Formula  Symmetry  System  Theory  Remark  Result  lab value
Cd1 S4 Se2 Zn5  No. 6  Br dopant on a Se site (site 1 of 2), site fraction 1/4  r²SCAN  -  cell length a 6.891 angstrom; length of lattice vector b 3.948 angstrom; cell parameter along the c axis 9.768 angstrom; mean distance between the dopant and its 4 nearest neighbours 2.702 angstrom; ΔV_atom/V_atom 2.997 %  -
TiMoSn  I4/mmm  -  r²SCAN  -  heat of formation -0.17 eV atom⁻¹  -
(10-11)-oriented Ir2 Pt1 Sc4 surface  No. 166  11.5 Å slab  GGA-PBEsol  -  computed band gap 0.00 eV  -
(110)-oriented Mg1 Rh5 Ta4 surface  No. 123  8.2 Å slab  r²SCAN  -  specific surface energy 2.44 J m-2  -
ordered Sn0.25Si0.75  No. 59  neutral Sn monovacancy, cell size N_atoms = 32  r²SCAN  -  computed energy separation between the highest filled and lowest empty states 0.000 eV  -
NiTa2Se6  -  Br substituting for Se (site 2 of 3) in a sheet, 1 in 18  HSE06  doubtful  work function 5.08 eV  -
Hf2 Nb1 Te6  No. 12  -  LDA  -  density of states within about 0.4 eV of the Fermi energy 0.512 states/eV per atom  -
Ge1 Ru1 Si1  No. 129  -  r2SCAN-L  -  density of states within about 0.2 eV of the Fermi energy 0.293 states/eV per atom  -
Sc2RuNi  P4/mmm  (110) surface, 13.5 Å film  HSE06  -  work function 3.84 eV  -
S2 Se2 Ta1 W1  -  As dopant on a Se site (next to 1 Ta and 2 W) in a sheet, site fraction 1/12  r²SCAN  -  density of states within about 0.4 eV of the Fermi energy 0.420 states/eV per atom  -
In2S3  R-3c  Ti substituting for In, 1 in 16  GAM  -  computed largest spacing between adjacent energy levels near the Fermi level 1.094 eV; computed energy separation between the highest filled and lowest empty states 0.000 eV  undoped In2S3 (β, I41/amd): band gap 2.0 eV
O11 Sr1 Ta4  No. 182  Mo dopant on a Ta site (site 2 of 2), site fraction 1/8  BLYP  -  net μ_spin per cell 1 Bohr magnetons; largest local spin magnetic moment μ_spin 0.774 Bohr magnetons  -